First-principles data

Crystal	Space group	System	Method	Remark	Result
PbZrO₃	#221	in the unit cell of PbTiO₃	PBE	-	mean electron mass 0.24 m_e
HfO₂	-	2D slab, under an in-plane biaxial strain of -1.2%	PBEsol	-	ionization energy 8.09 eV
Hg4S2SeTe	R3m	-	PET-OMAD-S (machine-learned potential)	-	energy of formation -0.15 eV/atom
ordered Hf₀.₅Ti₀.₅NCl	#25	-	r2SCAN	doubtful	mean electron mass 0.52 m_e
Si₃C	#160	ε = -3% along [0001], all other strain components zero	PBEsol	doubtful: the k-mesh, or the interpolation on it, may be too coarse; without LO-TO splitting	top optical phonon 754 cm-1
ordered Ba₁.₅Sr₁.₅SnS	#115	-	revPBE	-	volume 40.6 Å³/atom
cubic perovskite CsCdF₃	#221	under +1.2% shear between [001] and [110]	PBEsol	-	mean electronic relative permittivity 2.643; long-wavelength refractive index (mean over directions) 1.626
CsRbCu2Hf2N4	I-42m	+1.5% biaxial strain in the (001) plane, other dimensions held	HSEsol	-	calculated band gap 1.02 eV
PtPdZn₂	#47	+1% (001) biaxial strain	WC	-	density of states at the Fermi level 0.198 states/eV per atom; mean Fermi velocity 11.27 10⁵ m/s; energy relative to the unstrained cell 2.910 meV/atom; mean in-plane stress, positive in tension 3.179 GPa
CO₂	#180	-	PBE	doubtful: it includes the strain energy of another functional's geometry	energy of formation -0.56 eV/atom
Rb2NiTe2	Immm	+2% uniaxial strain along [010], other dimensions held	PBE	-	mean distance to the nearest neighbour 3.019 Å; shortest distance from Rb to its first shell of neighbours 3.699 Å; longest distance from Rb to its first shell of neighbours 4.750 Å
In₂Al₄Sb₃As₃	#8	-	MACE-MPA-0 (machine-learned potential)	-	shear modulus (Hill average) 24.27 GPa; Young's modulus (Hill average) 63.33 GPa; Poisson's ratio (Hill average) 0.304; Vickers hardness (empirical estimate) 3.665 GPa; longitudinal speed of sound in a polycrystal 4.357 km/s; transverse speed of sound in a polycrystal 2.310 km/s
Ti₄NbN₅	#12	+1% (010) biaxial strain	r2SCAN	-	longest distance from Ti to its first shell of neighbours 2.165 Å; strain normal to the (010) plane -0.689 %
TiTaAl6	C2/m	-	WC	-	density of states within about 0.2 eV of the Fermi level 0.320 states/eV per atom
Sr2ZrSnO6	I4/m	on the lattice of Ba2ZrSnO6	PBE0@PBE	-	calculated smallest direct gap 6.201 eV
Zn₆SSe₅	#146	-	r2SCAN+D3(BJ)	-	hole mass (harmonic mean over directions) 0.367 m_e
ThLa	#221	in the unit cell of ThDy	LDA+SOC	-	density of states within about 0.2 eV of the Fermi level 1.964 states/eV per atom; mean Fermi velocity 3.492 10⁵ m/s
AlBiFe2O6	R3	+1.5% uniaxial strain along [0001]	PBEsol	-	mean electron mass 1.68 m_e
ordered Ge₀.₇₅Si₀.₂₅	#160	-	GFN1-xTB (tight binding)	-	volume 23.7 Å³/atom
antifluorite Mg₂Pb	-	under biaxial strain of +1.5% in the (001) plane, other dimensions fixed	PBE	-	mean distance to the nearest neighbour 3.024 Å; shortest distance from Pb to its first shell of neighbours 3.024 Å; longest distance from Pb to its first shell of neighbours 3.024 Å
ordered AlW₀.₅Mo₀.₅	#12	under biaxial strain of +2% in the (001) plane, other dimensions fixed	PBE	-	density of states within about 0.2 eV of the Fermi level 0.537 states/eV per atom; mean Fermi velocity 6.110 10⁵ m/s
MgCl₂	-	2D slab, in the unit cell of MgBr₂	HSE06@PBE	-	ionization energy 9.17 eV
VSeTe	P-6m2	-1.2% biaxial strain in the (0001) plane	rev-vdW-DF2	-	lattice constant a 3.403 Å; lattice constant c 13.24 Å; density 6.442 g/cm³; mean distance to the nearest neighbour 2.595 Å; shortest distance from Se to its first shell of neighbours 2.514 Å; longest distance from Se to its first shell of neighbours 2.514 Å
Fe₃Co₃Ni₄	#99	uniaxial [001] strain of +2%	PBEsol	doubtful	density of states within about 0.2 eV of the Fermi level 1.034 states/eV per atom; spin polarisation near the Fermi level -38.65 %; largest spin moment on one atom 2.677 μB